Within HSE06 (partly with r²SCAN force constants) + T-matrix and Boltzmann transport, Sn on Al's site in AlSb [F-43m] (charge +1, no free-carrier scattering, 1e20 defects/cm³) (remark: the same calculation in r2SCAN missed its lab check on dopants that give free carriers; the defect's scattering is probably a little low) is found to have a defect contribution to the mean phonon scattering rate at 0.5 THz of 0.042 ns⁻¹, a defect contribution to the mean phonon scattering rate at 1 THz of 1.2 ns⁻¹, a defect contribution to the mean phonon scattering rate at 1.5 THz of 29 ns⁻¹, a defect contribution to the mean phonon scattering rate at 2 THz of 49 ns⁻¹ and a defect contribution to the mean phonon scattering rate at 3 THz of 22 ns⁻¹.

Within HSE06 (partly with r²SCAN force constants) + T-matrix and Boltzmann transport, Ni on Al's site in wurtzite AlN [P63mc] (neutral, 3 unpaired electrons, 1e20 defects/cm³) (remark: the same calculation in r2SCAN missed its lab check; leaves out scattering by the defect's spin or reorientation) is found to have a defect contribution to the mean phonon scattering rate at 2 THz of 0.26 ns⁻¹, a defect contribution to the mean phonon scattering rate at 3 THz of 1.9 ns⁻¹, a defect contribution to the mean phonon scattering rate at 4 THz of 11 ns⁻¹, a defect contribution to the mean phonon scattering rate at 6 THz of 180 ns⁻¹, a defect contribution to the mean phonon scattering rate at 8 THz of 68 ns⁻¹ and a defect contribution to the mean phonon scattering rate at 12 THz of 71 ns⁻¹.

Within PBEsol (partly with r²SCAN force constants) + T-matrix and Boltzmann transport, Ga on Be's site in wurtzite BeO [P63mc] (charge +1, no free-carrier scattering, 1e20 defects/cm³) (remark: the same calculation in r2SCAN missed its lab check on dopants that give free carriers; the defect's scattering is probably a little low) is found to have a defect contribution to the mean phonon scattering rate at 3 THz of 6.3 ns⁻¹, a defect contribution to the mean phonon scattering rate at 4 THz of 56 ns⁻¹, a defect contribution to the mean phonon scattering rate at 6 THz of 260 ns⁻¹, a defect contribution to the mean phonon scattering rate at 8 THz of 78 ns⁻¹, a defect contribution to the mean phonon scattering rate at 12 THz of 71 ns⁻¹ and a defect contribution to the mean phonon scattering rate at 16 THz of 74 ns⁻¹.

Within r²SCAN + T-matrix and Boltzmann transport, Ge on B's site in BN [F-43m] (charge +1, no free-carrier scattering, 1e20 defects/cm³) (remark: this method missed its lab check on dopants that give free carriers; the defect's scattering is probably a little low) is found to have a defect contribution to the mean phonon scattering rate at 3 THz of 0.77 ns⁻¹, a defect contribution to the mean phonon scattering rate at 4 THz of 3.3 ns⁻¹, a defect contribution to the mean phonon scattering rate at 6 THz of 54 ns⁻¹, a defect contribution to the mean phonon scattering rate at 8 THz of 600 ns⁻¹, a defect contribution to the mean phonon scattering rate at 12 THz of 92 ns⁻¹ and a defect contribution to the mean phonon scattering rate at 16 THz of 87 ns⁻¹.

A P atom occupying a Si lattice site in β-silicon nitride (charge +1, defect conc. 1E20 cm-3, w/o free-carrier scattering) was studied in HSE06 (partly with r²SCAN force constants) + T-matrix and Boltzmann transport (remark: the same calculation in r2SCAN missed its lab check on dopants that give free carriers; the defect's scattering is probably a little low; this method makes the pure crystal's conductivity far too high), where its defect contribution to the mean phonon scattering rate at 2 THz equals 0.032 ns⁻¹, its defect contribution to the mean phonon scattering rate at 3 THz equals 0.38 ns⁻¹, its defect contribution to the mean phonon scattering rate at 4 THz equals 0.62 ns⁻¹, its defect contribution to the mean phonon scattering rate at 6 THz equals 3.4 ns⁻¹, its defect contribution to the mean phonon scattering rate at 8 THz equals 12 ns⁻¹ and its defect contribution to the mean phonon scattering rate at 12 THz equals 25 ns⁻¹.

Within r²SCAN + T-matrix and Boltzmann transport, a Li atom occupying a Ga lattice site in gallium(III) arsenide (GaAs) (charge -2, defect conc. 1E20 cm-3, w/o free-carrier scattering) (remark: this method missed its lab check on dopants that give free carriers; the defect's scattering is probably a little low; the change in the bonds probably reaches beyond the atoms calculated) is found to have a defect contribution to the mean phonon scattering rate at 0.5 THz of 0.057 ns⁻¹, a defect contribution to the mean phonon scattering rate at 1 THz of 1.1 ns⁻¹, a defect contribution to the mean phonon scattering rate at 1.5 THz of 11 ns⁻¹, a defect contribution to the mean phonon scattering rate at 2 THz of 50 ns⁻¹, a defect contribution to the mean phonon scattering rate at 3 THz of 47 ns⁻¹ and a defect contribution to the mean phonon scattering rate at 4 THz of 53 ns⁻¹.

A Gd atom occupying a Si lattice site in 3C-silicon carbide (charge -1, defect conc. 1E20 cm-3, w/o free-carrier scattering) was studied in r²SCAN + T-matrix and Boltzmann transport (remark: this method missed its lab check on dopants that give free carriers; the defect's scattering is probably a little low), where its defect contribution to the mean phonon scattering rate at 2 THz equals 4.9 ns⁻¹, its defect contribution to the mean phonon scattering rate at 3 THz equals 420 ns⁻¹, its defect contribution to the mean phonon scattering rate at 4 THz equals 230 ns⁻¹, its defect contribution to the mean phonon scattering rate at 6 THz equals 74 ns⁻¹, its defect contribution to the mean phonon scattering rate at 8 THz equals 100 ns⁻¹ and its defect contribution to the mean phonon scattering rate at 12 THz equals 74 ns⁻¹.

Within r²SCAN + T-matrix and Boltzmann transport, an Y atom occupying a Mg lattice site in magnesia (MgO) (charge +1, defect conc. 1E20 cm-3, w/o free-carrier scattering) (remark: this method missed its lab check on dopants that give free carriers; the defect's scattering is probably a little low) is found to have a defect contribution to the mean phonon scattering rate at 2 THz of 0.65 ns⁻¹, a defect contribution to the mean phonon scattering rate at 3 THz of 3.9 ns⁻¹, a defect contribution to the mean phonon scattering rate at 4 THz of 24 ns⁻¹, a defect contribution to the mean phonon scattering rate at 6 THz of 180 ns⁻¹, a defect contribution to the mean phonon scattering rate at 8 THz of 90 ns⁻¹ and a defect contribution to the mean phonon scattering rate at 12 THz of 180 ns⁻¹.